compound & space group & theory & remark & top optical phonon [cm⁻¹] \\
\hline
B1 Hf1 S1 Ti1 & P6₃mc & GGA-PBEsol & without LO-TO splitting & 594 \\
Cl3 Li2 Tl1 & Immm & optB86b-vdW & without LO-TO splitting & 356 \\